Compound, System, Functional, Remark, Half the slab's total excess 2D stress along the 5.27 Å lattice vector (tensile positive) [N/m], Excess stress per surface transverse to the 5.27 Å cell edge (positive values tensile) [N/m], Magnitude of the shear component of the excess stress per face along the 5.27 Å axis [N/m]
unsupported (011) nanosheet comprising 12 cationic layers of orthorhombic Pca21-ZrO2, "polar axis c, bare, faces named by its polarization as cut", r2SCAN+rVV10, "not checked against measurements; the film left that phase as it relaxed, and what it became depends on the search", -5.15, 10.75, 0.02